DFT results

Calculations on tetragonal ZrHfRu (I4mm, tetragonal) with r2SCAN yield an enthalpy of formation of -0.48 eV/atom.
With LAK, we obtain for cubic SrCu4In (F-43m, cubic) (remark: doubtful: it includes the strain energy of another functional's geometry) an enthalpy of formation of -0.06 eV/atom.